Simulation summary

crystal  space group  system  functional  remark  result
Sc<sub>4</sub>AsTe<sub>3</sub>  Cmmm, No. 65  Si<sub>As</sub> center, sublattice concentration 1/4  DFT-PBEsol  -  density of states within about 0.4 eV of the Fermi level 0.531 states/eV per atom
Mo<sub>3</sub>B<sub>2</sub>  P4/mbm, No. 127  Ga<sub>Mo</sub> center (6-fold site), sublattice concentration 1/18  DFT (LDA)  -  density of states within about 0.4 eV of the Fermi level 0.499 states/eV per atom
SnSbSe<sub>3</sub>  R-3, No. 148  -  r2SCAN+D3(BJ)  -  volume 28.6 Å³/atom
FrNaH<sub>2</sub>  P4/nmm, No. 129  (100) slab, film 13.5 angstroms in thickness  r2SCAN+SOC  -  surface energy 0.24 J/m2
BaPtCu  P-6m2, No. 187  neutral Va<sub>Cu</sub> center, simulation box of 24 atoms  HSE12  -  density of states within about 0.4 eV of the Fermi level 0.267 states/eV per atom
ζ′-Au<sub>5</sub>Sn  -  -  r2SCAN+D3(BJ)-ATM  -  density of states within about 0.4 eV of the Fermi level 0.270 states/eV per atom
MoSSe  Pmma, No. 51  2D form, 2 layers thick  HSE06+D3  -  cleavage energy 0.36 J/m2
tetragonal PbTiO3  P4mm  As substituting for Ti, 1 in 8  DFT-HSE06  -  substitution energy 7.45 eV
ordered PbS<sub>0.25</sub>Se<sub>0.75</sub>  Pmm2, No. 25  neutral Cu<sub>i</sub> center, 32-atom cell, μ<sub>i</sub> = μ<sub>i</sub>(pure element)  DFT-HSE06  doubtful: it includes the strain energy of another functional's geometry  formation energy 1.20 eV
Si<sub>7</sub>C  Cm, No. 8  -  DFT (LDA)  -  density of states within about 0.4 eV of the Fermi level 0.099 states/eV per atom
CuCdGaS<sub>3</sub>  Cm, No. 8  (010) slab, film 5.7 angstroms in thickness  HSE12s  -  calculated band gap 2.46 eV
Cs<sub>2</sub>SnBr<sub>3</sub>ClI<sub>2</sub>  Fmm2, No. 42  -  DFT-PBEsol  -  electron effective mass 0.30 m_e
Zr<sub>5</sub>In  Cmmm, No. 65  (010) slab, film 6.8 angstroms in thickness  r2SCAN+D3(BJ)  -  work function 3.84 eV
SrYCuS<sub>3</sub>  P2<sub>1</sub>/m, No. 11  (010) slab, film 5.8 angstroms in thickness  DFT-PBEsol  -  electron affinity 3.38 eV
ordered AlP<sub>0.5</sub>As<sub>0.5</sub>  Pca2<sub>1</sub>, No. 29  -  PET-OMat-S (machine-learned potential)  -  lowest optical phonon at the zone centre (negative if imaginary) 97.78 cm⁻¹
Ge-III  -  W<sub>Ge</sub> center (site 1 of 2), sublattice concentration 1/48  B1WC  -  calculated widest gap near the Fermi level 0.861 eV; calculated gap between filled and empty levels 0.861 eV; net spin moment of the cell 2 μB; largest spin moment on one atom 1.318 μB
GeSiN2O  Cc  Ga substituting for Si, 25% Ga  SCAN  -  net spin moment of the cell 1 μB; largest spin moment on one atom 0.287 μB
LiInSi2O6  C2/c  (001) surface, 10.1 Å film  vdW-DF-C09  doubtful: it includes the strain energy of another functional's geometry  surface energy 1.60 J/m2
CaTiPbO<sub>5</sub>  P-1, No. 2  -  MACE-MPA-0+D3(BJ) (machine-learned potential)  -  bulk modulus 139 GPa
SrLaAgSTe<sub>2</sub>  Cmcm, No. 63  (010) slab, film 14.4 angstroms in thickness  BEEF-vdW  doubtful: it includes the strain energy of another functional's geometry  surface energy 0.56 J/m2
W4Mo3  R3m  (11-20) surface, 8.9 Å film  DFT-PBEsol  -  surface energy 3.39 J/m2
ZrRuSi  Cc, No. 9  neutral Va<sub>Si</sub> center (next to 6 Ru and 3 Zr), simulation box of 36 atoms  DFT-r2SCAN  doubtful: the average over energy may be far from the value at the Fermi level itself, and can even change the other way  density of states within about 0.4 eV of the Fermi level 0.395 states/eV per atom
In<sub>4</sub>NP<sub>2</sub>As  Pmm2, No. 25  Te<sub>P</sub> center, sublattice concentration 1/8  DFT-r2SCAN  -  density of states within about 0.4 eV of the Fermi level 0.102 states/eV per atom
Ta<sub>2</sub>CrSe<sub>6</sub>  C2/m, No. 12  2D form, 2 layers thick  rVV10  -  work function 5.01 eV
CaCo<sub>4</sub>As<sub>2</sub>  -  (100)-oriented film, approximately 14 Å thick, indexed in the ordered unit cell, with Sb on the outermost As sites  DFT-HSE06  -  density of states within about 0.2 eV of the Fermi level 0.185 states/eV per atom; spin polarisation near the Fermi level 36.25 %; largest spin moment on one atom 1.953 μB
SrCuZnGe2  P4/nmm  -  DFT-r2SCAN  -  volume 19.4 Å³/atom
PtCu3  Pm-3m  (111) surface, 6.4 Å film  DFT (LDA)  doubtful  density of states within about 0.2 eV of the Fermi level 0.390 states/eV per atom
BaAu<sub>3</sub>Ga<sub>2</sub>  P6/mmm, No. 191  -  DFT-r2SCAN  -  lattice constant a 6.220 Å; lattice constant c 3.902 Å
Ta<sub>2</sub>WMo<sub>2</sub>S<sub>10</sub>  -  neutral Va<sub>S</sub> center (next to 3 Mo) in a sheet, 30-atom cell, μ<sub>i</sub> = μ<sub>i</sub>(pure element)  PET-OMat-S (machine-learned potential)  -  formation energy 3.19 eV
La<sub>3</sub>NTe<sub>3</sub>  C2/m, No. 12  -  SevenNet-l3i5+D3(BJ) (machine-learned potential)  -  formation energy -1.67 eV/atom
Cd5HgTe6  P1  neutral Te vacancy (site 2 of 6), 24-atom cell, from the pure elements  r2SCAN+SOC  doubtful: it includes the strain energy of another functional's geometry  formation energy 2.04 eV
Au<sub>2</sub>Cu<sub>2</sub>SnBi  I4mm, No. 107  Ag<sub>Au</sub> center (next to 1 Au, 4 Bi, 4 Cu and 1 Sn), sublattice concentration 1/10  GAM  doubtful: it includes the strain energy of another functional's geometry  substitution energy 0.28 eV